formula  symmetry  case  method  result
Cu6ZnGe  No. 187  +2% [0001] uniaxial strain  PBEsol  DOS within ~0.2 eV of E_F 0.300 states/eV per atom; strain energy 2.901 meV atom⁻¹; uniaxial stress (tension positive) 4.124 GPa
SnZnTe2  No. 166  -  PBE  DOS within ~0.2 eV of E_F 0.319 states/eV per atom; Fermi velocity averaged over the Fermi surface 7.569 10⁵ m/s
ZrSnSe3Te  -  2D sheet, in-plane strain: +3%, biaxial  PBE+SOC  DOS within ~0.2 eV of E_F 0.209 states/eV per atom
Mn3Zn2Al  No. 123  -  PBE  DOS within ~0.2 eV of E_F 0.723 states/eV per atom; spin polarisation near the Fermi level -48.19 %; largest local magnetic moment (spin contribution) 3.022 Bohr magnetons